DFT results

When tricarbonyl(trimethylenemethane)ruthenium adsorbed on a full inhibitor layer of butanal (bound by butanal → C4H7O* + H*; 3.8 per nm²) on clean C54-TiSi2(001) surface (surface cell area 1.57 nm²) is calculated with r2SCAN+rVV10 (remark: the inhibitors move aside, over an unknown barrier; the slab has a lower form), the minimum H(molecule)–O(inhibitor) distance is 2.26 Å, the precursor Ru height above the top non-hydrogen atom of the undisturbed layer is 0.5 Å and the sum of the Bader net atomic charges over the adsorbed molecule is -0.03 e.
When tricarbonyl(trimethylenemethane)ruthenium adsorbed on a full inhibitor layer of butanoic acid (bound by nPrCOOH + OH* → C4H7O2* + H2O; 3.4 per nm²) on a-SiO2 (4.1 OH/nm²) (surface cell area 1.45 nm²) is calculated with r2SCAN+rVV10 (remark: one patch of a glass that a learned potential made; the slab has a lower form), the minimum H(molecule)–O(inhibitor) distance is 2.54 Å, the precursor Ru height above the top non-hydrogen atom of the undisturbed layer is -0.6 Å and the sum of the Bader net atomic charges over the adsorbed molecule is 0.00 e.